First-principles data

compound; space group; functional; result
Pd13Ag3; Amm2; r2SCAN; "partial DOS of Pd 4d states at EF per eV and Pd atom 1.35; partial DOS of Ag 4d states at EF per eV and Ag atom 0.15"
La6Sb3P2Se; C2/m; r2SCAN+rVV10; "partial DOS of La 5d states at EF per eV and La atom 0.33; partial DOS of La 4f states at EF per eV and La atom 0.042; partial DOS of Sb 5s states at EF per eV and Sb atom 0.001; partial DOS of Sb 5p states at EF per eV and Sb atom 0.073; partial DOS of P 3p states at EF per eV and P atom 0.050; partial DOS of Se 4p states at EF per eV and Se atom 0.034"
Y2Cu3; Cmcm; r2SCAN; "partial DOS of Y 4d states at EF per eV and Y atom 0.96; partial DOS of Cu 3d states at EF per eV and Cu atom 0.066"
CoV3S6; P6322; r2SCAN; "partial DOS of Co 3d states at EF per eV and Co atom 0.45; partial DOS of V 3d states at EF per eV and V atom 1.01; partial DOS of S 3p states at EF per eV and S atom 0.12"
MnFe2Ir5; Pbam; r2SCAN; "partial DOS of Mn 3d states at EF per eV and Mn atom 0.32; partial DOS of Fe 3d states at EF per eV and Fe atom 0.54; partial DOS of Ir 5d states at EF per eV and Ir atom 0.63"
La9Sb5O5; P4/n; r2SCAN+rVV10; "partial DOS of La 5d states at EF per eV and La atom 0.56; partial DOS of La 4f states at EF per eV and La atom 0.066; partial DOS of Sb 5s states at EF per eV and Sb atom 0.003; partial DOS of Sb 5p states at EF per eV and Sb atom 0.064; partial DOS of O 2p states at EF per eV and O atom 0.025"
YB2C; Pbam; r2SCAN; "partial DOS of Y 4d states at EF per eV and Y atom 0.42; partial DOS of B 2p states at EF per eV and B atom 0.13; partial DOS of C 2p states at EF per eV and C atom 0.077"
Ca4SiSb; P4/mmm; r2SCAN; "partial DOS of Ca 3d states at EF per eV and Ca atom 0.54; partial DOS of Si 3p states at EF per eV and Si atom 0.072; partial DOS of Sb 5s states at EF per eV and Sb atom 0.006; partial DOS of Sb 5p states at EF per eV and Sb atom 0.021"